DFT results

G₀W₀@HSE06 with spin-orbit coupling gives Bi2HgSe4 (R-3m) (start: HSE06) a classification margin from one-shot GW of 0.46 eV and an E_inv (G0W0, negative for inverted bands) of 0.46 eV.